Compound; Symmetry; System; Method; Remark; Result
Pt6MoMg; P4/mmm; -; GGA-PBEsol; -; incompressibility 247 GPa
CuAgF6; R-3; -; HISS; -; maximum atom-resolved spin moment 1.328 μB
SnPb3S4; R-3m; -; r²SCAN; without LO-TO splitting; maximum zone-center phonon frequency (no LO-TO splitting) 237 1/cm
Cu2InGa; P4/mmm; -; vdW-DF-cx; doubtful: it includes the strain energy of another functional's geometry; ΔHf 0.10 eV atom⁻¹
Al2ScN3; I-4m2; +1% [001] uniaxial strain; BEEF-vdW; -; calculated band gap 2.61 eV
MnAuCsTe2; Cmme; -; GGA-PBEsol; not the ground state; ΔHf -0.36 eV atom⁻¹
ScYO4; Cm; -; r²SCAN; doubtful: two programs disagree under PBEsol; electron band mass 1.70 m_e
GaSc2N3; I4/mmm; 3 GPa; PET-OMat-S (machine-learned potential); -; average volume per atom 10.9 Å3/atom